Simulation summary

crystal; symmetry; system; theory; remark; result
fcc-Ir(111)/FeB-structured TiSi(010) heterointerface; -; lower crystal first, 15:3 ratio of surface cells, max. strain 1.3%, 8° between close-packed directions of adjacent crystals; r2SCAN meta-GGA; an idealized interface; "net Bader charge per area of the lower Ir -9.1 e/nm²; net Bader charge per area of the upper TiSi 9.1 e/nm²"
copper; Fm-3m, cubic; cleavage along a (111) plane doped with Ag at Cu sites, 6.03 Ag atoms/nm² (1 per 3 primitive surface cells), charge-neutral supercell, cleaved between atomic layers 2.06 Å apart; PBEsol on rescaled r²SCAN geometries; not checked against measurements; relaxed work of separation (both faces together) 2.80 J/m²
amorphous indium gallium zinc oxide with an atomic ratio of In:Ga:Zn = 1:3:6; -; "Zn atom (neighbours O at 1.93, 2.01 and 2.09 Å; H at 1.63 Å; nearest metal In at 3.14 Å; 1.63 Å from the defect) at an O vacancy holding one H (charge -1; as H on metal; the missing O was bonded to 4 Zn; nearest metals Zn at 1.6 Å, Zn at 1.8 Å, Zn at 1.8 Å, Zn at 2.3 Å and Zn at 3.1 Å)"; HSE06 ΔSCF on r²SCAN geometries; "not checked against measurements; a learned potential made the glass; metals trap two of the electrons, and in HSE06 such forms are almost never as stable as charge +1; without the cell's charged background, about 0.2 eV higher per unit of positive charge"; core-level Zn 2p binding-energy shift (relative to its element's mean in the defect-free film) -0.10 eV
AlCl3 adsorbed on Al/Co-terminated CoAl(110) precovered with 17.6 Co per nm²; -; 0.91 nm² cell; RPBE//rev-vdW-DF2; "the same calculation in rev-vdW-DF2 missed its lab check on clean surfaces; may include the slab's own magnetism; an adsorbed state may be short-lived; it may split as it lands"; adsorption energy (negative if bound) -0.94 eV